First-principles data

LDA predicts that Au₄ZnCdO₈ (F4̄3m, #216) (remark: doubtful: the cells may be in different spin or electronic states, so their differences needn't come from the stated change) has a calculated band gap of 0.00 eV.